Formula & Symmetry & Functional & Remark & Result \\
\hline
IrSb & P6₃mc, no. 186 & PET-MAD-S 1.6 (machine-learned potential) & - & GH 4.54 GPa; Young's modulus (Voigt–Reuss–Hill average) 13.39 GPa; total-energy difference E − E_P63/mmc 442.5 meV per atom; ν_VRH 0.475; longitudinal sound velocity vl (polycrystalline) 3.058 km s⁻¹; transverse elastic wave velocity in the polycrystal 0.662 km s⁻¹ \\
Be₃HgZn₃Se₇ & R3m, no. 160 & SevenNet-0 (machine-learned potential) & - & GH 26.40 GPa; Young's modulus (Voigt–Reuss–Hill average) 69.79 GPa; C11 101.9 GPa; C12 47.21 GPa; C13 42.31 GPa; C33 119.7 GPa \\
CaAu₄Bi₄ & I4/m, no. 87 & PET-OMat-S (machine-learned potential) & - & GH 6.71 GPa; Young's modulus (Voigt–Reuss–Hill average) 19.09 GPa; C11 49.45 GPa; C12 29.73 GPa; C13 36.72 GPa; C33 73.47 GPa \\
InNi₄ & Immm, no. 71 & MACE-MPA-0 (machine-learned potential) & doubtful: it relaxed to a cell whose proportions differ from the given one's by over 8% & GH 53.46 GPa; Young's modulus (Voigt–Reuss–Hill average) 143.7 GPa; ν_VRH 0.344; longitudinal sound velocity vl (polycrystalline) 4.962 km s⁻¹; transverse elastic wave velocity in the polycrystal 2.422 km s⁻¹; ΘD (elastic) 346.8 K \\